Computed values

DFT (r2SCAN) run on TaNb₁₂Ir₃ [Pmmm] finished: imaginary part of the interband dielectric function at 0.5 eV = 108, imaginary part of the interband dielectric function at 0.75 eV = 82, imaginary part of the interband dielectric function at 1 eV = 67, imaginary part of the interband dielectric function at 1.25 eV = 53, imaginary part of the interband dielectric function at 1.5 eV = 45, imaginary part of the interband dielectric function at 2 eV = 37
DFT (r2SCAN) run on CoNiP [Pnma] finished: imaginary part of the interband dielectric function at 0.5 eV = 33, imaginary part of the interband dielectric function at 0.75 eV = 32, imaginary part of the interband dielectric function at 1 eV = 35, imaginary part of the interband dielectric function at 1.25 eV = 34, imaginary part of the interband dielectric function at 1.5 eV = 30, imaginary part of the interband dielectric function at 2 eV = 22
DFT (r2SCAN) run on La₂Pt₃AgZn₄ [P4̄m2] finished: imaginary part of the interband dielectric function at 3 eV = 10, imaginary part of the interband dielectric function at 5 eV = 5.3
DFT (r2SCAN) run on Ni₅GaBi [P4/mmm] finished: imaginary part of the interband dielectric function at 0.5 eV = 72, imaginary part of the interband dielectric function at 0.75 eV = 106, imaginary part of the interband dielectric function at 1 eV = 67, imaginary part of the interband dielectric function at 1.25 eV = 52, imaginary part of the interband dielectric function at 1.5 eV = 34, imaginary part of the interband dielectric function at 2 eV = 19